Calculated properties

We ran HSE06 ΔSCF on r2SCAN+rVV10 geometries on a surface Hf atom (bonded to 4 O and 2 H; 0.9 Å below the adsorbate-free surface's top heavy atom) beside reacted SiH3(NiPr2) (split into C6H16NSi (on Hf and O) and H (on Hf)) on clean m-HfO2(001) (coverage = 0.95/nm2) (remark: its lab check passed, but had no case like this; the surface is metastable, as it has a lower form; its calibration, in a metal, may not carry over; other products may be lower; less sure for a transition metal in a compound) and found that its Hf 4f7/2 core-level binding energy (CLBE, from the surface's pre-adsorption vacuum level, aligned to one measured peak) is 21.98 eV.